Computed values

According to PBEsol in Quantum ESPRESSO on VASP's geometries, CuInP2S6-type monolayer CuInP2S6 (at -2% biaxial strain, relaxed from a polar start, dipole pointing up) (remark: not checked against measurements) has an out-of-plane dipole moment per unit area P_2D (positive upward) of 3.600 pC/m.
According to ωB97M-V//PBE0-D3(BJ), the gas-phase reaction Co(Me-amd)2 → Co(CH3NC(CH3)N)(Me-amd) + CH3 (Me-amd: N,N'-dimethylacetamidinate) (remark: not checked against measurements; a ground state's spin is unsure) has a molar reaction enthalpy at 298 K of 333.8 kJ/mol.
According to LAK, bcc Rb (r2SCAN structure) has a ballistic-limit conductance per cross-sectional area, current crossing the (001) plane of 0.285 ×10¹⁵ S/m², a ballistic-limit conductance per cross-sectional area, current crossing the (110) plane of 0.283 ×10¹⁵ S/m² and a ballistic-limit conductance per cross-sectional area, current crossing the (111) plane of 0.284 ×10¹⁵ S/m².
At the LAK on r2SCAN geometries level, an In atom (neighbours O at 2.04, 2.05, 2.07 and 2.08 Å; nearest metal Ga at 3.27 Å; 4.55 Å from the defect) at an O vacancy (charge +1; the missing O was bonded to 1 In, 1 Ga and 2 Zn; nearest metals Ga at 1.7 Å, Zn at 2.1 Å, Zn at 2.2 Å, In at 2.4 Å and Zn at 3.5 Å) in amorphous mixed oxide of indium, gallium and zinc in the atomic proportions 4:2:3 (remark: a learned potential made the glass; this form is never the stable one in HSE06) shows a s-like net spin within the atom's PAW radius of 0.003 electrons, a l = 1 projected spin population in the atom's PAW augmentation sphere of 0.003 electrons and a d-orbital spin population in the atom's PAW sphere of 0.000 electrons.
According to rev-vdW-DF2//r2SCAN+rVV10, the reaction MoO2Cl2 → MoO2Cl* + Cl* at a full inhibitor layer of diethyl sulfide (bound by Et2S → C2H5S* + C2H5*; 2.6 per nm²), less one molecule per cell, on Mo(110) (clean surface) (1.54 nm² cell) (remark: not checked against measurements; the reference layer relaxed to a lower form) has a ΔE_rxn (separated reactants → adsorbed products) of -4.52 eV.
At the PBE0-D3(BJ)//ωB97X-D3(BJ) level, the gas-phase dissociative ionization e⁻ + GeMe3F → GeMe3⁺ + F + 2 e⁻ (remark: not checked against measurements) shows a thermochemical reaction threshold ΔE(0 K) of 11.87 eV.
According to rev-vdW-DF2, SiH2Cl2(ads) on the mixed Si–Ti termination of C54-TiSi2(131) (unit cell edges a < b < c) (remark: some starts fell apart, so it may be short-lived) has a nearest surface Ti distance from adsorbate Si of 2.51 Å, a nearest surface Ti distance from adsorbate H of 1.84 Å, a nearest surface Ti distance from adsorbate Cl of 2.33 Å, a longest Cl-Si bond length in the adsorbate of 2.49 Å and a longest Si-H bond length in the adsorbate of 1.74 Å.
At the r2SCAN+rVV10 level, CH2F2 on the 2×1 reconstructed Si(100) surface terminated by one Cl per dimer atom (coverage 0.85 per nm², intact) shows a shortest adsorbate-surface F(ads)···Cl(surf) contact (non-bonded) of 3.20 Å, a largest C-F bond length change upon adsorption of 0.003 Å and a largest C-H bond length change upon adsorption of -0.001 Å.
According to optB88-vdW//r2SCAN+rVV10, the reaction O-H* + MoO2Cl2 → O-MoO2Cl* + HCl at a full inhibitor layer of trichloro(propyl)silane (bound by Si(nPr)Cl3 + H* → SiC3H7Cl2* + HCl; 2.7 per nm²) on amorphous Al2O3 with 7.2 OH per nm² (1.11 nm² cell) (remark: not checked against measurements; one patch of a glass that a learned potential made; the separated products may be too high; the slab has a lower form) has an overall energy change of reaction from isolated reactants to isolated products of 0.22 eV.
At the LAK on r2SCAN geometries level, an O atom (bonded to 1 In, 1 Ga and 1 Zn; 2.41 Å from the defect) at an O vacancy holding two H (charge 0; as two H on metals; the missing O was bonded to 1 In, 1 Ga and 2 Zn; nearest metals Ga at 1.9 Å, Zn at 2.2 Å, In at 2.4 Å, Zn at 2.5 Å and Ga at 3.5 Å) in non-crystalline InGaZnO4 formed by cooling at 3 kelvin per picosecond (remark: such values missed their lab check; a learned potential made the glass) shows a C_Q(¹⁷O) of 5.19 MHz.
According to HSE06, a defect pair of an O dopant on a C site and an interstitial O atom (O_C–O_i) in 4H-SiC [#186] (4H polytype, charge +1, spin 1/2, on the hexagonal site of C, about Cs symmetry, nucleus: C with 4 Si at 1.87 to 1.89 Å, 1.89 Å from the atom with the most spin) (remark: this charge is never the stable one) has a ¹³C Fermi contact term a of 35.4 MHz, an axial component b of the carbon-13 hyperfine tensor (A∥ = a + 2b) of 5.51 MHz, a spin-up minus spin-down electron count in the atom's Voronoi cell of 0.068 electrons, a spin-up minus spin-down s occupation in the atom's PAW sphere of 0.005 electrons and a local p-channel spin population (PAW-sphere projection) of 0.023 electrons.
At the a collision-limit estimate on ωB97M(2)//PBE0-D3(BJ) level, the gas-phase reaction Sn(OiPr)2 → Sn(OiPr) + OiPr (remark: not checked against measurements) shows a log₁₀ of the upper-bound high-pressure-limit rate coefficient in s⁻¹ at 200 °C of -19.9, a log₁₀ of the upper-bound high-pressure-limit rate coefficient in s⁻¹ at 300 °C of -13.0 and a log₁₀ of the upper-bound high-pressure-limit rate coefficient in s⁻¹ at 400 °C of -8.1.
At the ωB97M-V//r2SCAN+rVV10 level, P(NMe2)3 adsorbed on α-cristobalite SiO2(101) with 4.9 single silanols per nm² (coverage 0.61 per nm², intact) (remark: the same calculation in r2SCAN+rVV10 missed its lab check) shows an energy of adsorption, negative when adsorption is favorable of -0.97 eV.
According to HSE06, an Ag dopant on a Ga site (Ag_Ga) in monoclinic Ga2O3 (on the Ga site with 6 O neighbours at a mean 2.00 Å, net spin 2 μB at charge 0 and 1 μB at charge -1) (remark: from an extrapolated curve; such barriers missed their lab check, and real ones can be far lower) has an Eb,n (classical, CC diagram, q = 0 before capture) of 0.22 eV.
According to r2SCAN-D4//ωB97X-D3(BJ), gaseous CoCl2Br (name: bromodichlorocobalt) (remark: not checked against measurements) has a vertical ionization energy of 10.65 eV and an adiabatic electron affinity (AEA) of 3.75 eV.
According to ωB97M-V/SMD//B3LYP-D4, Ge–Si oxidation by H2O2(aq) in SiGe modeled as the Ge(OH)3-SiH3 cluster (3 further explicit waters, etchant at 1 mol/L, multistep oxidation) (remark: this method missed its lab check) has a G(reactant complex) − G(separated reactants) at 25 °C of 18.8 kJ/mol, a first transition-state Gibbs energy referenced to infinitely separated reactants (silicon–oxygen bond formation and 2 hydrogen transfers, 25 °C) of 74.3 kJ/mol, a ΔG(IM1) vs. separated reactants (bond intact, 25 °C) of 73.1 kJ/mol, a free-energy change from the separated reactants to the second transition state (Ge–Si bond scission accompanied by hydrogen transfer) at 25 °C of 78.0 kJ/mol, a free-energy change at 25 °C from the separated reactants to the second intermediate (in which the bond is broken and the site left vacant) of -14.1 kJ/mol and a free energy of the third transition state (Si–O bond forming, hydrogen transfer) with respect to the isolated reactants at 25 °C of 37.9 kJ/mol.
According to r2SCAN on r2SCAN+rVV10 geometries, the reaction As-As + H2O → As-OH + H-As of one molecule with one As-As bond in amorphous phase of As2Se3 (at one 2.57 Å bond picked for a low transition state and for a low product, with the attacked As bonded to 2 Se and 1 As, and the leaving As to 2 Se and 1 As at angles of 97° and 98° to the bond) (remark: barely checked against measurements; a learned potential made the glass; probably about 0.2 eV too low, to judge by coupled cluster on molecules; a higher saddle may lie on the way) has a transition state energy ETS (referenced to the free gas and pristine glass) of 1.08 eV and an activation energy Ea from the lowest-energy pre-reaction state at the bond of 1.23 eV.
According to r²SCAN, an O atom (bonded to 4 Zn; 3.84 Å from the defect) at interstitial H (charge +1; as a hydroxyl; nearest metals Zn at 2.5 Å, Zn at 2.6 Å, Zn at 2.6 Å, Zn at 2.7 Å and Zn at 2.7 Å) in amorphous In-Zn oxide (In:Zn = 1:1) (remark: not checked against measurements; a learned potential made the glass; the structure isn't a minimum in HSE06; includes a lasting rearrangement of the glass; without the cell's charged background, about 0.2 eV higher per unit of positive charge; with the core hole its sign may differ) has an initial-state ΔBE(O 1s) vs. the O mean in the defect-free film of 0.47 eV and an initial-state ΔBE(O 1s) vs. the same atom without the defect of 0.19 eV.
At the r²SCAN level, an O vacancy near the interface of amorphous Al2O3 on amorphous InGa3Zn2O8 (0.8 Å into the amorphous InGa3Zn2O8 from interface 2) (remark: one site in one model; one charge is only metastable; a lower structure may be missing; the same calculation in HSE06 missed its lab check) shows a thermodynamic charge-state transition energy (+2/0) measured from the valence band top of amorphous InGa3Zn2O8 of 2.81 eV.
At the rev-vdW-DF2 level, Ti/θ-TaN(0001) (single adatom, clean Ta-terminated surface) (remark: the same calculation in r2SCAN+rVV10 missed its lab check on metal adatoms) shows an adatom binding energy relative to the free atom (negative = bound) of -5.295 eV.
At the r2SCAN-D4/SMD//B3LYP-D4 level, acid-promoted hydrolysis of the Si–C linkage in Si(OH)3–C(SiH3)3 (model compound for SiC or SiCO) with aqueous H3O⁺ (3 further explicit waters, etchant at 1 mol/L, associative path) (remark: this method missed its lab check; probably too high, as the hydronium must stay beside the bond) shows a Gibbs free energy of activation ΔG‡ at 25 °C for the greatest climb from the reactants or any previously reached minimum of 161.5 kJ/mol and a decadic logarithm of the Eyring–Polanyi rate per bond in s⁻¹ at 25 °C with etchant at 1 mol dm⁻³ of -15.5.
At the ωB97X-D3(BJ) level, gaseous MoCpF2⁻ (triplet, anion of: (cyclopentadienyl)difluoromolybdenum) shows a Hirshfeld atomic charge of Mo of 0.35 e, a Hirshfeld charge on the Cp ligand of -0.52 e, a least positive Hirshfeld partial charge among the fluorine atoms of -0.42 e, a maximum Hirshfeld partial charge among the F atoms of -0.41 e, a Mo Hirshfeld spin population of 1.58 and a Hirshfeld spin on Cp of 0.25.
At the harmonic transition-state theory on r2SCAN+rVV10//rev-vdW-DF2 level, the dissociation of adsorbed CH2C(C)C(CH3)CO into adsorbed CHC(C)C(CH3)CO and H on Ru(10-15) (remark: the same calculation in rev-vdW-DF2 missed its lab check on barriers; the barrier may be far too high, as the path may not begin at the reactant's lowest pose) shows a log10 k_fwd (s⁻¹) at 200 °C of 4.4, a log10 k_fwd (s⁻¹) at 300 °C of 6.1, a log10 k_fwd (s⁻¹) at 400 °C of 7.3 and a log10(k_rev/s⁻¹) at 300 °C, per site at unit coverages of 6.1.
According to r²SCAN, Zr3AlN [#63] (r2SCAN structure, axes a < c < b) has an average carrier speed at the Fermi level of 4.49 ×10⁵ m/s.
At the r²SCAN level, P on Si's site in HfSiO4 [I41/amd] (net spin 0 μB at charge +1 and 1 μB at charge 0) (remark: one charge is never the lowest (negative U); the carrier changes its orbital on the way; from an extrapolated curve; such barriers missed their lab check, and real ones can be far lower) shows an Eb,n (classical, CC diagram, q = +1 before capture) of 0.57 eV, an electron capture barrier from Marcus theory (initial charge state +1) of 0.57 eV and a nonradiative hole capture barrier in the Marcus approximation, charge state 0 before capture of 0.73 eV.
At the ωB97X-D3(BJ) level, gaseous NbF2Cl⁺ (doublet, cation of: chlorodifluoroniobium) shows a Hirshfeld atomic charge of Nb of 1.23 e, a q_Hirshfeld per F atom of -0.14 e, a Hirshfeld atomic charge of Cl of 0.04 e, a Nb Hirshfeld spin population of 0.96, a Hirshfeld spin population per F atom of 0.01 and a Cl Hirshfeld spin population of 0.01.
At the PBEsol level, wurtzite GaN with 8.33% La on the cation sublattice ((0001) film at 0% biaxial strain, one quasi-random Ga44La4N48 cell) (remark: not checked against measurements) shows a piezoelectric coupling coefficient kt^2 of 2.3 %.
At the r2SCAN+rVV10//rev-vdW-DF2 level, the reaction CH3N(CH3)CHO* → CH3N(CH3)CO* + H* on Cu(111) (remark: not checked against measurements) shows a reaction energy for separately adsorbed reactants and products of 0.22 eV.
According to optB88-vdW//rev-vdW-DF2, the reaction Sc(cyclo[CCHCHCHCH])* → Sc* + cyclo[CCHCHCHCH]* on Al/Sc-terminated Al3Sc(111) precovered with 10.3 N per nm² (1.16 nm² cell) (remark: the same calculation in rev-vdW-DF2 missed its lab check on clean surfaces' barriers; the surface itself rearranges; the barrier may be far too high, as the path may not begin at the reactant's lowest pose; the saddle has no imaginary mode on a rigid slab; the layer rearranges into a higher form than its reference, and a lower one may exist; may include a further rebuilding of the surface) has a reverse activation barrier from the separately adsorbed products of 1.31 eV.
According to LAK on r2SCAN geometries, an O atom (bonded to 2 In and 1 Zn; to 2 In and 2 Zn without the defect; 2.30 Å from the defect) at an O vacancy (charge +2; the missing O was bonded to 4 In; nearest metals In at 2.4 Å, In at 2.4 Å, In at 2.5 Å, In at 2.7 Å and Zn at 3.0 Å) in amorphous InZnO_x (In/Zn = 1/2) (remark: such values missed their lab check; a learned potential made the glass; the structure isn't a minimum in HSE06) has a C_Q(¹⁷O) of 2.60 MHz.
At the one-shot HSE06 on r2SCAN+rVV10 orbitals and geometries level, a freestanding (100)-oriented antipolar Pbca HfO2 thin film with a thickness of 6 cation layers (indexed on a 10.0 × 5.2 × 5.0 Å cell, with 1 HF taken up on each face per 26 Å² cell) (remark: not checked against measurements; sensitive to the arrangement of H; the k-mesh can miss a band edge) shows an electron affinity E_vac − EC (bulk EC, avg. of both faces) of 2.99 eV.
At the r2SCAN+rVV10 level, SiCl2 on Ir(111) precovered with 0.25 ML O in fcc sites, (2×2) cell (coverage 0.98 per nm², intact) (remark: a bond of the surface opens) shows a minimum Cl-Ir distance between adsorbate Cl and surface Ir of 2.46 Å, a minimum Si-Ir distance between adsorbate Si and surface Ir of 2.32 Å, a minimum Si-O distance between adsorbate Si and surface O of 1.61 Å and a largest Si-Cl bond length change upon adsorption of 0.110 Å.